| Compound | Space group | Case | Method | Remark | Result |
|---|---|---|---|---|---|
| Ga_Hf near the a-HfO2/a-InGa3Zn2O8 interface | - | 1.5 Å into the amorphous HfO2 from interface 2, at a site bonded to 6 O | HISS | one site in one model; shallow levels aren't counted | energetically favored charge state with the Fermi level at the top of the valence band of amorphous InGa3Zn2O8 1 e; most stable charge state when EF lies at the CBM of a-InGa3Zn2O8 -1 e |
| gaseous WH2F2 | - | name: difluorodihydridotungsten | binary-encounter-Bethe (BEB) theory on G0W0 levels//ωB97X-D3(BJ) | not checked against measurements; a ground state's spin is unsure | 10 eV total electron ionisation (EI) cross-section 0.120 Å²; 12 eV total electron ionisation (EI) cross-section 0.365 Å²; 15 eV total electron ionisation (EI) cross-section 1.09 Å²; 20 eV total electron ionisation (EI) cross-section 2.84 Å²; 30 eV total electron ionisation (EI) cross-section 5.40 Å²; 50 eV total electron ionisation (EI) cross-section 7.52 Å² |
| H⁺ release from [Sc(C2H7O7P2)(H2O)6]²⁺ yielding [Sc(C2H6O7P2)(H2O)5]⁺ + H2O in water | - | ligand, in any protonation state: 1-hydroxyethane-1,1-diphosphonate | PBE0-D3(BJ)/SMD//B3LYP-D4 with 12 explicit outer waters | the same calculation in ωB97M-V/SMD missed its lab check; the method's mean absolute error on like measurements is 2.2 log units | acid dissociation constant (pKa) at 25 °C -3.5 |
| the aqueous conversion of [GeCl(OH)(H2O)2] (seesaw, singlet) to [GeCl(OH)(H2O)] (trigonal pyramidal, singlet) | - | balanced by liquid water | PBE0-D3(BJ)/SMD//B3LYP-D4 with no outer waters | not checked against measurements | change in standard Gibbs free energy at 25 °C -15.0 kJ/mol |
| m-ZrO2 | - | titanium-oxygen pair (Ti_Zr–O_i), charge +1, spin 1/2, about C1 symmetry, nucleus: Zr with 8 O at 2.05 to 2.78 Å, 2.78 Å from the atom with the most spin | DD-PBE0 on HSE06 geometries | the isotropic part lacks core polarization | anisotropic component (A∥ − A_iso)/2 of the ⁹¹Zr hyperfine tensor -1.76 MHz |
| mixed-dimer (2×4) reconstruction of otherwise bare InP(001) | - | reaction H2(g) + Cl* → H* + HCl(g) (exchange with a surface group; the molecule's H atom bonds to the surface group's Cl atom, and the rest of the molecule stays on the surface) at a surface In atom, a neighbouring P bears H, 2.77 nm² cell | HSE06-D3(BJ)//r2SCAN+rVV10 | not checked against measurements | adsorption energy prior to reaction, negative for binding -0.09 eV; energy of reaction between isolated reactants and isolated products 1.19 eV; E_rxn with the gaseous product still adsorbed, relative to the separated reactants 0.91 eV; E_des (product) 0.28 eV |
| hexagonal La2O3(0001) surface, bare to begin with, after 3.3 O per nm² were each replaced by 2 Br | - | 1.20 nm² cell | RPBE//r2SCAN+rVV10 | a rebuilt layer, which a real surface needn't reach | vacuum level shift relative to the unmodified surface, referenced to the electrostatic potential deep in the slab 1.77 eV |
| amorphous Ga-Zn oxide (Ga:Zn = 5:1) | - | O atom (bonded to 3 Ga; 3.37 Å from the defect) at an O vacancy (charge +2; the missing O was bonded to 2 Ga and 1 Zn; nearest metals Ga at 2.0 Å, Ga at 2.1 Å, Zn at 2.5 Å, Ga at 3.6 Å and Zn at 3.7 Å) | HSE06 on r2SCAN geometries | such values missed their lab check; a learned potential made the glass | ¹⁷O quadrupole coupling constant (C_Q) 5.61 MHz |
| BaF2(111) | - | reaction Ba* + CO(g) → Ba(CO)* at a top Ba atom (originally bonded to 7 F), 1.48 nm² cell | ωB97M-V//r2SCAN+rVV10 | not checked against measurements | ΔE of ligand uptake -0.17 eV |
| an extra Mo atom in amorphous Al3O3N | - | charge 0, mean over cells | DD-PBE0 on r2SCAN geometries | not checked against measurements; a learned potential made the glass; an electronic state is unsure | activation barrier for moving 10 Å from the ground-state site 3.47 eV |
| beta-SiC | - | nitrogen-vacancy pair (N_C–v_Si), 3C polytype, charge -1, spin 1, about C3v symmetry | PBEsol on HSE06 geometries | such values missed their lab check; not corrected for spin contamination | spin-spin dipolar zero-field splitting parameter D 1772 MHz; unsigned ZFS E value (electron spin dipolar term only) 0.00 MHz |
| HfO2/SiO2/Si0.75Ge0.25(001) (channel strained to Si) | - | Si atom (bonded to 3 Si at 2.30 to 2.34 Å and 1 Ge at 2.37 Å; 4.1 Å from the defect's centre; 6.0 Å into the Si0.75Ge0.25 from the Si0.75Ge0.25/SiO2 interface at the channel's upper face) at C on Si's site with added H (charge -1; 3.0 Å into the Si0.75Ge0.25 from the Si0.75Ge0.25/SiO2 interface at the channel's upper face) in a stack | r2SCAN ΔSCF on HSE06 geometries | atoms' shifts narrowly missed their lab check; one small model of the interface; the alloy is an ordered stand-in; the frozen core made Si's shifts 12% too large in test molecules | Si 2p BE shift vs. the same atom without the defect -0.54 eV |
| gaseous Fe(CO)3(thf)⁻ | - | doublet, anion of: tricarbonyl(tetrahydrofuran)iron | ωB97X-D3(BJ) | - | Fe partial atomic charge (Hirshfeld) -0.12 e; min. signed Hirshfeld charge on one CO ligand -0.33 e; highest sum of the C and O Hirshfeld charges within one carbonyl ligand -0.29 e; Hirshfeld charge on the oxolane ligand 0.08 e; Fe Hirshfeld spin population 1.37; minimum Hirshfeld spin population on a single CO ligand -0.13 |
| HfN | Fm-3m | in shear on (111) along [11-2], other stresses relaxed | DFT-r2SCAN | past the first instability in r2SCAN | shear-induced dilatation at 28% shear strain 6.5 %; shear-induced dilatation at 31.5% shear strain 8.1 %; shear-induced dilatation at 35% shear strain 9.9 %; shear-induced dilatation at 38.5% shear strain 12.1 %; shear-induced dilatation at 42% shear strain 14.5 %; shear-induced dilatation at 45.5% shear strain 17.3 % |
| the gas-phase dissociative ionization e⁻ + MnCp(C2Me2)(CO) → MnCp(CO)⁺ + MeC≡CMe + 2 e⁻ | - | C2Me2: 2-butyne | PBE0-D3(BJ)//ωB97X-D3(BJ) | not checked against measurements; a ground state's spin is unsure | minimum energy thermochemically required for the reaction at 0 K 7.23 eV |
| diamond cubic Si | - | substitutional rhodium atom (Rh_Si), charge -1, no free-carrier scattering | r2SCAN + T-matrix and Boltzmann transport | this method missed its lab check on dopants that give free carriers; rough, as its electronic state depends on the k-points; its structure depends on the supercell's size | defect concentration at which κ_latt(300 K) is 10% below its defect-free value 9.5e+17 per cm³; defect concentration at which κ_latt(300 K) is 50% below its defect-free value 2.5e+19 per cm³ |
| interstitial H near the interface of pseudomorphic In0.5Ga0.5As on InP(001) | - | 3.1 Å into the In0.5Ga0.5As from interface 1, bonded to 1 As at charge +1, bonded to 1 Ga at charge -1 | TASK | one site in one model; a metastable level in HSE06; its depth differs with its charge; the same calculation in HSE06 missed its lab check | thermodynamic charge-state transition energy (0/-1) from the valence band top of In0.5Ga0.5As 0.32 eV |
| niobium silicide NbSi2 | P6222 | lanthanum substituting for niobium (La_Nb) | optB86b-vdW on r2SCAN geometries | not checked against measurements | solution energy of La relative to bulk La and bulk Nb 3.86 eV |
| hydroxylated m-HfO2(-111) with terminal and bridging OH coverages of 2.3 and 2.3 nm⁻² | - | surface Hf atom (bonded to 6 O, and to Cl of the adsorbate; 1.5 Å below the adsorbate-free surface's top heavy atom; one of 2 alike) beside reacted SiMe2Cl2 (split into C2H6ClSi (on Hf and O) and Cl (on Hf)), coverage 0.76 per nm² | HSE06 ΔSCF on r2SCAN+rVV10 geometries | its lab check passed, but had no case like this; other products may be lower; less sure for a transition metal in a compound | Hf 4f7/2 BE shift from the substrate signal 0.10 eV |
| B-Nb2O5 | - | tin substituting for niobium (Sn_Nb) | DD-RSH-CAM | this method missed its lab check on levels | classical barrier for electron capture by multiphonon emission at a center of charge 0 0.25 eV |
| the reaction SiHCl3* → SiCl3* + H* on Si-terminated tetragonal WSi2(112) precovered with 14.5 F per nm² | - | 1.24 nm² cell | optB88-vdW//rev-vdW-DF2 | the same calculation in rev-vdW-DF2 missed its lab check on clean surfaces' barriers; the layer has a lower arrangement that the search missed; the surface itself rearranges; counts from the reactant's rearranged layer; may include a further rebuilding of the surface; the barrier may be too low, as DFT didn't follow the whole path | Ea,app (from the gas-phase reactant) 1.23 eV |
| SiH2Cl2_ad on the NiSi(111) facet terminated by both Ni and Si and already bearing Cl adatoms at an areal density of 6.9 nm⁻² | - | 1.16 nm² cell | optB88-vdW//rev-vdW-DF2 | the same calculation in rev-vdW-DF2 missed its lab check on clean surfaces | adsorption energy (negative values indicate binding) -0.50 eV; weakening of adsorption relative to the clean surface (positive if weaker) -0.01 eV |
| non-polar orthorhombic HfO2 (space group Pbcn) co-doped with 3.12 cat.% Ca and 3.12 cat.% Mo | - | stress-free, one quasi-random Hf30CaMoO64 cell | r2SCAN+rVV10 | - | effective coordination of Ca atoms 5.9; average bond length lav of Ca 2.267 Å; effective coordination of Hf atoms 5.8; average bond length lav of Hf 2.078 Å; effective coordination of Mo atoms 5.4; average bond length lav of Mo 1.902 Å |
| the reaction Cu(CH3N(CH3)CH2C(CH3)O)* → Cu* + CH3N(CH3)CH2C(CH3)O* on Al/Cu-terminated θ-CuAl2(101) | - | - | optB88-vdW//rev-vdW-DF2 | this method puts whole depositions too far uphill | reaction energy relative to isolated adsorbed species, without coadsorbate interactions -0.21 eV |